First-principles data

Q: What does rev-vdW-DF2 give for SiH₃SiH₂ on the (110) surface of molybdenum precovered with 8.9 chlorine atoms per nm² (in-plane cell area 1.12 nm²) (remark: an adsorbed state may be short-lived)?
A: The shortest Si–Mo bond length between adsorbate and surface is 2.52 Å, the shortest H–Mo bond length between adsorbate and surface is 1.86 Å, the longest silicon-hydrogen bond length in the adsorbate is 1.66 Å and the intra-adsorbate Si–Si bond length is 2.35 Å.

Q: What does scalar-relativistic CCSD(T) give for a neutral Rb atom interacting with a neutral Re atom in vacuum (vs. Ecm, classical scattering on the repulsive part of V(r), lowest state found) (remark: not checked against measurements; less sure, as one determinant describes the pair poorly)?
A: The momentum-transport cross section for collisions at 100 eV is 5.07 Å², the momentum-transport cross section for collisions at 300 eV is 3.26 Å² and the momentum-transport cross section for collisions at 1000 eV is 1.84 Å².

Q: What does PBE0-D3(BJ)//ωB97X-D3(BJ) give for the gas-phase dissociative electron attachment e⁻ + RhCp(CO)(NMe3) → RhCp(CO)⁻ + NMe3 (remark: not checked against measurements)?
A: The thermodynamic energy threshold E_thr at 0 K is -0.10 eV.

Task: estimate the harmonic transition-state theory on optB88-vdW//rev-vdW-DF2 result for the dissociation of SiIN(CH₃)₂* into SiN(CH₃)₂* and I* on the Si-terminated TiSi(210) surface (lattice parameters b < c < a) (remark: the same calculation in rev-vdW-DF2 missed its lab check on barriers).
Answer: log10 of the forward rate coefficient in s⁻¹ at 200 °C 12.5, log10 of the forward rate coefficient in s⁻¹ at 300 °C 12.5, log10 of the forward rate coefficient in s⁻¹ at 400 °C 12.5 and base-10 logarithm of the per-site reverse rate constant in s⁻¹ at 300 °C and unit coverages 12.7

Task: estimate the B2GP-PLYP-D3(BJ)//ωB97X-D3(BJ) result for the gas-phase dissociative electron attachment e⁻ + AsMe2(NCO) → AsMe(NCO) + CH3⁻ (remark: not checked against measurements).
Answer: thermodynamic energy threshold E_thr at 0 K 2.70 eV

Q: What does transition-state theory on optB88-vdW//r²SCAN+rVV10 give for the reaction SiH3(NiPr2) → C6H16NSi* + H* (by C-H scission; SiH3(NiPr2) = (diisopropylamino)silane) at a full inhibitor layer of aniline (bound by aniline → C6H6N* + ½ H2; 5.4 per nm²), less one molecule per cell, on bare Cu(111) (1.48 nm² cell, gas at 10 Pa) (remark: not checked against measurements; assumes that the H is carried off; with estimated vibrations)?
A: The log10(r_net / s⁻¹) per site at 150 °C, competing reactions neglected is -27.5, the log10(r_net / s⁻¹) per site at 250 °C, competing reactions neglected is -22.5 and the log10(r_net / s⁻¹) per site at 350 °C, competing reactions neglected is -19.0.

Task: estimate the PBEsol result for tetragonal (P42/nmc) Hf₀.₅Zr₀.₅O₂:Ba with Ba at a cation-site fraction of 3.12% and compensating V_O at an O-site fraction of 1.56% (on a (111) polar-phase template at +1% epitaxial strain, in its own energetically favored orientation, one Zr₁₆Hf₁₅BaO₆₃ quasirandom configuration) (remark: the same calculation in r2SCAN+rVV10 missed its lab check; the tetragonal cell is distorted, and is tetragonal only on average).
Answer: mean strain-clamped static permittivity, electronic plus ionic 37.0, static εzz at fixed strain, z along the film normal and the fourfold axis at about 55° to z 36.7, lowest principal static dielectric constant at constant strain 29.1, intermediate principal value of the clamped static dielectric tensor 32.1 and greatest principal value of the static relative permittivity tensor at zero strain change 49.8

Q: What does r²SCAN on HSE06 geometries give for a F_C center in cubic C (carbon) in Fd3̄m, No. 227 (charge -2, spin 1/2, about Cs symmetry, nucleus: C with 3 C at 1.46 to 1.48 Å, with the most spin) (remark: in a test radical the isotropic part was over 25% off the all-electron value)?
A: The isotropic ¹³C hyperfine coupling constant is 206 MHz and the axial component b of the carbon-13 hyperfine tensor (A∥ = a + 2b) is 71.3 MHz.

Task: estimate the r²SCAN+rVV10 with HSE06 band edges result for a Znᵢ center in InAs (indium arsenide) (remark: a lower state may be missing; this method missed its lab check).
Answer: max. stable charge state q 2 e and lowest stable charge state 0.00 e

Task: estimate the rev-vdW-DF2//r²SCAN+rVV10 result for the etch step F2(g) → F (on a further Ge) + F (on the site's own Ge), with none of the surface's bonds parted (the first reaction of F2 near the Ge-Si dimer bond of (*Ge)2(*SiF)GeF) on Si₀.₅Ge₀.₅(100) (2×1) reconstruction with one F on each atom of the dimers (surface area of 1.22 nm² per cell) (remark: not checked against measurements; a structure isn't fully relaxed; its electronic state is in doubt; one random arrangement of the alloy).
Answer: energy change from the separated reactants to the product -4.26 eV

Q: What does HSE06 on r²SCAN geometries give for a Zn atom (bonded to 4 O; 4.00 Å from the defect) at an O vacancy (charge +2; the missing O was bonded to 3 In and 1 Zn; nearest metals Zn at 1.9 Å, In at 2.3 Å, In at 2.6 Å, In at 2.7 Å and In at 3.2 Å) in amorphous In-Zn mixed oxide with a molar In-to-Zn ratio of 2:1 (remark: such values missed their lab check; a learned potential made the glass)?
A: The zinc-67 quadrupolar coupling C_Q is 30.3 MHz.

Q: What does PBEsol on HSE06 geometries give for V_O-V_O in hafnon (hafnium silicate) (charge -1, spin 1/2, about C1 symmetry, nucleus: Hf with 7 O at 2.11 to 2.28 Å, 3.49 Å from the atom with the most spin) (remark: this charge is never the stable one)?
A: The atomic spin population (Voronoi partitioning) is 0.120 electrons.

Task: estimate the PBE0-D3(BJ)//ωB97X-D3(BJ) result for the gas-phase dissociative ionization e⁻ + GeMe(CF3) → Ge(CF3)⁺ (rearranged) + CH3 + 2 e⁻ (remark: not checked against measurements).
Answer: thermodynamic energy threshold E_thr at 0 K 10.17 eV

Q: What does LDA give for wurtzite AlN containing 4.17 at.% neodymium relative to total cations (σ = 0, single SQS configuration, Al₄₆Nd₂N₄₈) (remark: the same calculation in r2SCAN+rVV10 missed its lab check)?
A: The optical dielectric constant normal to the c-axis is 4.71 and the ε∞,∥ is 4.88.

Q: What does PBEsol ΔSCF on r²SCAN+rVV10 geometries give for a surface Zn atom (bonded to 3 O, and to O of the adsorbate; 0.9 Å below the adsorbate-free surface's top heavy atom) beside the adsorbed product of the step O-AlMeCl* + H2O → O-AlCl(OH)* + CH4 (earlier: AlMe2Cl monomer binds at O-H and loses Me as CH4) on a-InGaZnO₄ with OH coverage of 6.9 nm⁻² (adsorption density 0.86 nm⁻²) (remark: its lab check passed, but had no case like this; one small patch, and a learned potential made the glass; the surface is metastable, as it has a lower form; the product may have lower forms)?
A: The Zn 2p3/2 core-level shift with respect to the substrate line is 0.63 eV.

Task: estimate the ωB97M-V/SMD//B3LYP-D4 result for the aqueous oxidation of the Si-As bond of Si(OH)3-AsH2 (a cluster model of arsenic-doped silicon) by peracetic acid (stepwise oxidative pathway, 1 M etchant, 3 added explicit waters) (remark: this method missed its lab check).
Answer: E_elec(RC) rel. to isolated reactants -42.0 kJ mol⁻¹, electronic energy of the first transition state relative to the separated reactants (As-O forms and O-O breaks) 27.5 kJ/mol, electronic energy of the first intermediate relative to the separated reactants (with the bond whole after the oxidant has split) -307.2 kJ/mol, electronic energy at the second saddle point (forming Si···O bond) with the separated reactants taken as zero -293.3 kJ mol⁻¹, electronic energy of the second intermediate relative to the separated reactants (adduct after the oxidant has split) -326.1 kJ/mol and electronic energy of the third transition state (Si–As bond breaking) with respect to the separated reactants -313.0 kJ mol⁻¹